DFT results

gaseous Ru(CO)3(NMe3) (name: tricarbonyl(trimethylamine)ruthenium) was studied in ωB97M-V//ωB97X-D3(BJ), where its C 2p component of the MO hosting the attached electron after geometry relaxation of the anion equals 32 %, its Ru 4d component of the MO hosting the attached electron after geometry relaxation of the anion equals 29 %, its O 2p component of the MO hosting the attached electron after geometry relaxation of the anion equals 13 %, its C 2s component of the MO hosting the attached electron after geometry relaxation of the anion equals 10 %, its proportion of the added electron's orbital lying outside the occupied shells of the free atoms at the optimized anion geometry equals 11 % and its root-mean-square orbital radius r_rms of the excess electron (relaxed anion) equals 2.1 Å.
gaseous CH2NH2 (name: aminomethyl radical) was studied in ωB97M-V//ωB97X-D3(BJ) (remark: the ion is at best metastable), where its C 2p component of the MO hosting the attached electron after geometry relaxation of the anion equals 82 %, its C 2s component of the MO hosting the attached electron after geometry relaxation of the anion equals 8 %, its H 1s component of the MO hosting the attached electron after geometry relaxation of the anion equals 5 % and its root-mean-square orbital radius r_rms of the excess electron (relaxed anion) equals 1.5 Å.
gaseous BCl3(NCMe) (name: (acetonitrile)trichloroboron) was studied in ωB97M-V//ωB97X-D3(BJ), where its C 2p component of the MO hosting the attached electron after geometry relaxation of the anion equals 41 %, its N 2p component of the MO hosting the attached electron after geometry relaxation of the anion equals 31 %, its C 2s component of the MO hosting the attached electron after geometry relaxation of the anion equals 11 %, its H 1s component of the MO hosting the attached electron after geometry relaxation of the anion equals 5 %, its proportion of the added electron's orbital lying outside the occupied shells of the free atoms at the optimized anion geometry equals 8 % and its root-mean-square orbital radius r_rms of the excess electron (relaxed anion) equals 1.7 Å.
gaseous Cr(acac)2 (name: bis(acetylacetonato)chromium) was studied in ωB97M-V//ωB97X-D3(BJ) (remark: spin-contaminated), where its C 2p component of the MO hosting the attached electron after geometry relaxation of the anion equals 62 %, its O 2p component of the MO hosting the attached electron after geometry relaxation of the anion equals 17 %, its H 1s component of the MO hosting the attached electron after geometry relaxation of the anion equals 9 %, its Cr 3d component of the MO hosting the attached electron after geometry relaxation of the anion equals 7 %, its proportion of the added electron's orbital lying outside the occupied shells of the free atoms at the optimized anion geometry equals 5 % and its root-mean-square orbital radius r_rms of the excess electron (relaxed anion) equals 2.2 Å.
Within ωB97M-V//ωB97X-D3(BJ), gaseous Ir(SiH3)(CO)4 (name: tetracarbonyl(silyl)iridium) is found to have a C 2p component of the MO hosting the attached electron after geometry relaxation of the anion of 43 %, an O 2p component of the MO hosting the attached electron after geometry relaxation of the anion of 24 %, a Si 3p component of the MO hosting the attached electron after geometry relaxation of the anion of 10 %, an Ir 5d component of the MO hosting the attached electron after geometry relaxation of the anion of 9 %, a C 2s component of the MO hosting the attached electron after geometry relaxation of the anion of 6 % and a proportion of the added electron's orbital lying outside the occupied shells of the free atoms at the optimized anion geometry of 5 %.
Within ωB97M-V//ωB97X-D3(BJ), gaseous GeMe3(NCO) (name: (isocyanato)trimethylgermane) (remark: the ion is at best metastable) is found to have a C 2p component of the MO hosting the attached electron after geometry relaxation of the anion of 27 %, a N 2p component of the MO hosting the attached electron after geometry relaxation of the anion of 21 %, an O 2p component of the MO hosting the attached electron after geometry relaxation of the anion of 20 %, a C 2s component of the MO hosting the attached electron after geometry relaxation of the anion of 14 %, a proportion of the added electron's orbital lying outside the occupied shells of the free atoms at the optimized anion geometry of 15 % and a root-mean-square orbital radius r_rms of the excess electron (relaxed anion) of 1.8 Å.
gaseous InMe3(CO) (name: carbonyltrimethylindium) was studied in ωB97M-V//ωB97X-D3(BJ), where its C 2p component of the MO hosting the attached electron after geometry relaxation of the anion equals 62 %, its O 2p component of the MO hosting the attached electron after geometry relaxation of the anion equals 24 %, its proportion of the added electron's orbital lying outside the occupied shells of the free atoms at the optimized anion geometry equals 7 % and its root-mean-square orbital radius r_rms of the excess electron (relaxed anion) equals 1.9 Å.
Within ωB97M-V//ωB97X-D3(BJ), gaseous Ge(OH)(acac) (name: (acetylacetonato)(hydroxo)germanium) is found to have a C 2p component of the MO hosting the attached electron after geometry relaxation of the anion of 65 %, an O 2p component of the MO hosting the attached electron after geometry relaxation of the anion of 20 %, a H 1s component of the MO hosting the attached electron after geometry relaxation of the anion of 9 %, a proportion of the added electron's orbital lying outside the occupied shells of the free atoms at the optimized anion geometry of 4 % and a root-mean-square orbital radius r_rms of the excess electron (relaxed anion) of 2.1 Å.
gaseous BCl2(O2CH) (name: dichloro(formato)borane) was studied in ωB97M-V//ωB97X-D3(BJ), where its C 2p component of the MO hosting the attached electron after geometry relaxation of the anion equals 52 %, its O 2p component of the MO hosting the attached electron after geometry relaxation of the anion equals 30 %, its C 2s component of the MO hosting the attached electron after geometry relaxation of the anion equals 6 %, its Cl 3p component of the MO hosting the attached electron after geometry relaxation of the anion equals 4 % and its root-mean-square orbital radius r_rms of the excess electron (relaxed anion) equals 1.6 Å.
Within ωB97M-V//ωB97X-D3(BJ), gaseous CH3CF2 (name: 1,1-difluoroethyl radical) is found to have a C 2p component of the MO hosting the attached electron after geometry relaxation of the anion of 53 %, a C 2s component of the MO hosting the attached electron after geometry relaxation of the anion of 19 %, a F 2p component of the MO hosting the attached electron after geometry relaxation of the anion of 16 %, a H 1s component of the MO hosting the attached electron after geometry relaxation of the anion of 6 %, a proportion of the added electron's orbital lying outside the occupied shells of the free atoms at the optimized anion geometry of 6 % and a root-mean-square orbital radius r_rms of the excess electron (relaxed anion) of 1.5 Å.
gaseous SiCl2(CO) (name: carbonyldichlorosilicon) was studied in ωB97M-V//ωB97X-D3(BJ), where its C 2p component of the MO hosting the attached electron after geometry relaxation of the anion equals 39 %, its Si 3p component of the MO hosting the attached electron after geometry relaxation of the anion equals 21 %, its O 2p component of the MO hosting the attached electron after geometry relaxation of the anion equals 20 %, its C 2s component of the MO hosting the attached electron after geometry relaxation of the anion equals 4 %, its proportion of the added electron's orbital lying outside the occupied shells of the free atoms at the optimized anion geometry equals 9 % and its root-mean-square orbital radius r_rms of the excess electron (relaxed anion) equals 2.0 Å.
gaseous CHFI (name: fluoroiodomethyl radical) was studied in ωB97M-V//ωB97X-D3(BJ), where its C 2p component of the MO hosting the attached electron after geometry relaxation of the anion equals 47 %, its I 5p component of the MO hosting the attached electron after geometry relaxation of the anion equals 22 %, its C 2s component of the MO hosting the attached electron after geometry relaxation of the anion equals 18 %, its F 2p component of the MO hosting the attached electron after geometry relaxation of the anion equals 9 % and its root-mean-square orbital radius r_rms of the excess electron (relaxed anion) equals 1.8 Å.
gaseous PtMe2(cod) (name: (1,5-cyclooctadiene)dimethylplatinum) was studied in ωB97M-V//ωB97X-D3(BJ) (remark: more diffuse functions might bind the anion more; the ion is at best metastable), where its C 2p component of the MO hosting the attached electron after geometry relaxation of the anion equals 60 %, its Pt 5d component of the MO hosting the attached electron after geometry relaxation of the anion equals 16 %, its H 1s component of the MO hosting the attached electron after geometry relaxation of the anion equals 9 %, its proportion of the added electron's orbital lying outside the occupied shells of the free atoms at the optimized anion geometry equals 12 % and its root-mean-square orbital radius r_rms of the excess electron (relaxed anion) equals 2.4 Å.
gaseous InF3(CO) (name: carbonyltrifluoroindium) was studied in ωB97M-V//ωB97X-D3(BJ) (remark: the ion is at best metastable), where its C 2p component of the MO hosting the attached electron after geometry relaxation of the anion equals 45 %, its O 2p component of the MO hosting the attached electron after geometry relaxation of the anion equals 22 %, its In 5s component of the MO hosting the attached electron after geometry relaxation of the anion equals 13 %, its F 2p component of the MO hosting the attached electron after geometry relaxation of the anion equals 9 %, its proportion of the added electron's orbital lying outside the occupied shells of the free atoms at the optimized anion geometry equals 5 % and its root-mean-square orbital radius r_rms of the excess electron (relaxed anion) equals 1.8 Å.
Within ωB97M-V//ωB97X-D3(BJ), gaseous GaCl3(C2H4) (name: trichloro(ethylene)gallium) is found to have a C 2p component of the MO hosting the attached electron after geometry relaxation of the anion of 80 %, a Cl 3p component of the MO hosting the attached electron after geometry relaxation of the anion of 7 %, a Ga 4s component of the MO hosting the attached electron after geometry relaxation of the anion of 5 % and a root-mean-square orbital radius r_rms of the excess electron (relaxed anion) of 1.9 Å.
gaseous BF3(py) (name: trifluoro(pyridine)boron) was studied in ωB97M-V//ωB97X-D3(BJ), where its C 2p component of the MO hosting the attached electron after geometry relaxation of the anion equals 74 %, its N 2p component of the MO hosting the attached electron after geometry relaxation of the anion equals 22 % and its root-mean-square orbital radius r_rms of the excess electron (relaxed anion) equals 2.0 Å.